[r²SCAN+rVV10 with HSE06 band edges] cubic Cu₂O(111)/cubic Si(111) heterojunction: valence band step from the substrate to the film = -0.571 eV, conduction band step from the substrate to the film = 0.266 eV
[r²SCAN+rVV10] cubic LaTe(100)/orthorhombic Ag₂SeO₄(111): shortest interatomic distance across the interface = 2.08 Å, interface dipole (ID) = -1.69 eV
[r²SCAN+rVV10] Fd-3m ScNi2(100) on P-3m1 La2O2S(0001) (remark: this method failed a lab check: work of separation): ideal work of separation (W_sep) = 1.69 J/m²
[r²SCAN+rVV10] Pnma P2O5(100) on P3221 SiO2(01-11): ideal work of separation (W_sep) = 0.546 J/m², shortest interatomic distance across the interface = 1.57 Å, interface dipole (ID) = 0.686 eV
[r²SCAN+rVV10 with HSE06 band edges] P-62m TaN(11-20) on P42/mnm MgF2(100) (remark: this method failed a lab check: a barrier's change between two metals on one substrate): Φ_Bn = 3.37 eV, Φ_Bp = 6.26 eV
[r²SCAN+rVV10] Au(001) on Y2O3(110) (bixbyite structure) (remark: this method failed a lab check: a work of adhesion's change between two substrates): separation work = 1.05 J/m², W_adh (upper limit 2 × metal surface energy) = 1.05 J/m², Young's contact angle = 104 deg
[r²SCAN+rVV10] orthorhombic NiSb₂(101)/hexagonal MoP(101̄0), lattice match 2: ideal work of separation (W_sep) = 1.40 J/m², shortest interatomic distance across the interface = 2.35 Å, work function difference (film minus the substrate) = -0.685 eV
[r²SCAN+rVV10] orthorhombic RuSb₂(010)/rhombohedral InGaZnO₄(112̄0): ideal work of separation (W_sep) = 0.773 J/m², shortest interatomic distance across the interface = 1.98 Å, interface dipole (ID) = 0.549 eV
[r²SCAN+rVV10] R-3m NaInS2(10-14) on Fd-3m Ge(110): ideal work of separation (W_sep) = 0.588 J/m², shortest interatomic distance across the interface = 2.41 Å, interface dipole (ID) = -0.998 eV
[r²SCAN+rVV10] cubic Ag(110)/tetragonal Li₂CN₂(101): shortest interatomic distance across the interface = 2.44 Å, interface dipole (ID) = 1.36 eV
[r²SCAN+rVV10 with HSE06 band edges] cubic ZrO₂(111)/cubic PbSe(100) heterojunction: valence band step from the substrate to the film = -3.01 eV, conduction band step from the substrate to the film = 1.68 eV
[HSE06 with spin–orbit coupling] interface of Ga₀.₈₇₅Al₀.₁₂₅N with Ga₀.₂₅Al₀.₇₅N, strained to AlN (0001): conduction band step from the first layer to the second layer = 0.813 eV, computed energy gap of the first layer = 3.58 eV, computed energy gap of the second layer = 5.04 eV
[r²SCAN] CdZnGe₂P₄ in I4̄: average volume per atom = 21.2 Å³/atom
[r²SCAN+rVV10] Fm-3m Al(100) on R-3 CrI3(0001) (remark: this method failed a lab check: work of separation): ideal work of separation (W_sep) = 0.304 J/m²
[r²SCAN+rVV10 with HSE06 band edges] cubic Bi₄Si₃O₁₂(100)/hexagonal BeO(112̄0) heterojunction: valence band step from the substrate to the film = 0.379 eV, conduction band step from the substrate to the film = -4.38 eV
[r²SCAN] HfO₂ with a Pb₃Tc overlayer (remark: a learned potential made the glass; this method failed a lab check: effective work function on HfO₂): effective work function of the metal on the dielectric = 4.09 eV
[r²SCAN+rVV10 with HSE06 band edges] tetragonal CuGaS₂(110)/orthorhombic Sr₂SnS₄(010) heterojunction, lattice match 2: valence band step from the substrate to the film = 1.04 eV, conduction band step from the substrate to the film = -0.366 eV
[r²SCAN+rVV10] vertical MoS₂/ZrSSe heterostructure of monolayers: interlayer adhesion energy = 15.7 meV Å⁻², vertical distance between the layers = 3.38 Å, interfacial dipole shift = -0.0276 eV
[r²SCAN+rVV10] P213 CoSi(110) on Fm-3m Cu(110): ideal work of separation (W_sep) = 3.26 J/m², shortest interatomic distance across the interface = 2.30 Å, work function difference (film minus the substrate) = 0.555 eV
[r²SCAN+rVV10] R-3m GaGeTe(0001) on P-421m BaSe3(100): ideal work of separation (W_sep) = 0.314 J/m², shortest interatomic distance across the interface = 3.29 Å, interface dipole (ID) = -0.214 eV
[r²SCAN+rVV10] Dy3FeGe3 in C2/m (remark: 4f moments left out): maximum on-site magnetic moment = 2.55 μB, μ_0M_s = 0.00 T, absolute value of the spin polarization at E_F = 0.00 %, min(E_non-FM) − E_FM = -88 meV per magnetic atom
[r²SCAN+rVV10] PtSe₂ monolayer on a CoSi₂(110) electrode: energy per unit area to separate the interface into unrelaxed slabs = 0.935 J/m², vertical distance between the monolayer and the surface = 2.37 Å, work function Φ of the contact = 5.05 eV, change in E_vac after adding the 2D layer = -0.121 eV
[r²SCAN+rVV10] tetragonal SnO₂(100)/tetragonal AlInP₂(112) [zincblende (110)]: ideal work of separation (W_sep) = 1.43 J/m², shortest interatomic distance across the interface = 1.68 Å, interface dipole (ID) = 0.437 eV
[r²SCAN+rVV10 with HSE06 band edges] tetragonal La₂O₂Te(101)/hexagonal Sc₂O₂S(0001) heterojunction: valence band step from the substrate to the film = 1.70 eV, conduction band step from the substrate to the film = 1.08 eV